Simulation summary

PBEsol gives the (11-20) surface of TlBiSe2 (R-3m) (10.8 Å film) (remark: doubtful: it includes the strain energy of another functional's geometry) a surface energy of 0.5 J/m².
LDA gives orthorhombic platinum silicide(100) surface (14.0 Å thick layer) (remark: doubtful: it includes the strain energy of another functional's geometry) a surface energy of 1.9 J/m².
PBE+D3(BJ) predicts that an isolated sheet of rhombohedral Sb2SeTe2 (R3m) (thickness of 2 layers) has a mean distance to the nearest neighbour of 2.946 Å, a height between the outermost atoms of 17.03 Å and a mean spacing of the layers of 9.779 Å.
PBEsol gives Cs5ClBr4 (I4/m) a volume of 45 Å³ per atom.
HSEsol gives an isolated sheet of tetradymite Bi2Te2S (1 ML) an electron affinity of 4.5 eV.
rVV10 predicts that Se substituting for Cl in beta-MgCl2 (P-3m1) (under +1% of biaxial strain in the (0001) plane, 1 in 36) has a net spin moment of the cell of 1 μB and a largest spin moment on one atom of 0.479 μB.
r²SCAN predicts that manganese on the bismuth site (site 1 of 3) in a sheet of Bi3SbTe6 (on 1 of 6 sublattice sites) (remark: doubtful: it includes the strain energy of another functional's geometry) has a substitution energy of 0.0 eV.
PBEsol gives tungsten on the tantalum site in LiNbO3-type lithium tantalate (on 1 of 8 sublattice sites) (remark: doubtful) a net spin moment of the cell of 0.333 μB and a largest spin moment on one atom of 0.186 μB.
r²SCAN predicts that Mn substituting for Mo (site 1 of 2) in MoN (P63/mmc) (1 in 16) has a density of states within about 0.4 eV of the Fermi level of 0.398 states/eV per atom, a spin polarisation near the Fermi level of 9.06 %, a net spin moment of the cell of 3.608 μB and a largest spin moment on one atom of 3.706 μB.
LDA predicts that monoclinic Cd5ZnSSe5 (Pm) has a computed widest gap near the Fermi level of 0.228 eV and a computed gap between filled and empty levels of 0.228 eV.
SevenNet-l3i5 (machine-learned potential) predicts that the neutral aluminum self-interstitial in trigonal Zr4Al2CN (P-3m1) (32-atom supercell, referenced to the pure elements) has a defect formation energy of -0.1 eV.
MACE-MPA-0 (machine-learned potential) gives SnSiO4 (I41md) a volume of 10 Å³ per atom.
PBE predicts that a neutral Cu-on-Sr antisite in SrCaCu2O4 (I4/mmm) (32-atom cell, from the pure elements) has a defect formation energy of 6.6 eV.
PBE predicts that YSc4N5 (Immm) has a volume of 12 Å³ per atom.
r2SCAN+D3(BJ) predicts that hexagonal ordered In0.5Ga0.5S (P63mc) has a lattice constant a of 3.712 Å and a lattice constant c of 15.97 Å.
revPBE predicts that the (001) surface of rock-salt LuBi (Fm-3m) (15.5 Å film) has a work function of 3.7 eV.
r²SCAN gives monoclinic TaW3Ge4Si4 (Cm) a density of 10.85 g/cm³, a mean distance to the nearest neighbour of 2.634 Å, a lattice constant a of 8.705 Å, a lattice constant b of 3.273 Å, a lattice constant c of 12.75 Å and a β of the conventional cell of 107.1 °.
PBE gives the neutral nitrogen vacancy (next to 3 Al and 1 Sc) in trigonal ScInAl2N4 (P3m1) (periodic cell with 32 atoms) (remark: doubtful) a net spin moment of the cell of 0.217 μB and a largest spin moment on one atom of 0.038 μB.
PET-MAD-S 1.6 (machine-learned potential) gives a neutral N vacancy (site 2 of 2) in Ti2NbN3 (Immm) (30-atom cell, from the pure elements) a defect formation energy of 1.9 eV.
PET-OMAD-S (machine-learned potential) gives monoclinic zirconia(001) surface (8.0 Å thick layer) (remark: doubtful: the cells may differ in a second way, such as a distortion that only some of them made, so their differences needn't come from the stated change) a surface energy of 1.4 J/m². In experiments on ZrO2 (monoclinic, P21/c), the mean surface energy is 2.9 J/m² (surface enthalpy, hydrated surface, averaged over facets, calorimetry on nanoparticles).
PBE predicts that phosphorus on the carbon site in rhombohedral GeSiCSn (R3m) (on 1 of 7 sublattice sites) (remark: doubtful) has a density of states within about 0.4 eV of the Fermi level of 0.139 states/eV per atom.
LAK gives γ-lithium aluminate(001) surface (6.3 Å thick layer) (remark: doubtful: it includes the strain energy of another functional's geometry) a surface energy of 1.8 J/m².
WC gives the neutral oxygen vacancy (4-fold site) in a sheet of HAlO2 (periodic cell with 32 atoms) (remark: doubtful) an electron affinity of 0.7 eV.
MACE-MPA-0 (machine-learned potential) gives monoclinic VMnSi4 (C2/m) a shear modulus (Hill average) of 119.6 GPa, a Young's modulus (Hill average) of 297.5 GPa, a Poisson's ratio (Hill average) of 0.244, a longitudinal speed of sound in a polycrystal of 8.393 km/s, a transverse speed of sound in a polycrystal of 4.883 km/s and an elastic Debye temperature of 703.6 K.
r²SCAN predicts that a neutral Si vacancy (site 5 of 8) in SnGe3Si8 (P1) (24-atom cell) has a mean outward shift of the defect site's first shell of neighbours of -0.582 Å and a largest shift of a host atom of 2.124 Å.
r²SCAN predicts that Ge substituting for Al in In2AlP2As (P3m1) (1 in 4) (remark: doubtful: the moment doesn't fit the electron count, so bands are partly filled on this k-mesh) has a computed gap between filled and empty levels of 0.000 eV.
PBEsol predicts that InGa2As3 (Cm) has an energy of formation of -0.3 eV per atom.
PBEsol gives monoclinic BeHg3Zn2S6 (Cm) a bulk modulus of 68 GPa.
PET-OMat-S (machine-learned potential) predicts that orthorhombic In2Ga2AlP5 (Imm2) has an elastic Debye temperature of 366.0 K.
r²SCAN predicts that an isolated sheet of trigonal B2CTe (P3m1) (thickness of 5 layers) (remark: doubtful: differences from other cells or methods may come from unequal k-meshes, smearings or other settings) has a density of states within about 0.2 eV of the Fermi level of 0.233 states/eV per atom.
vdW-DF-cx gives the (11-20) surface of wurtzite AlN (P63mc) (9.4 Å film) an electron affinity of 2.9 eV. Measurements on AlN (wurtzite, P63mc) find an electron affinity of 1.9 eV (298 K).
PBEsol predicts that cubic FeRu3 (Pm-3m) (remark: doubtful) has a net moment of 0.2 μB per atom.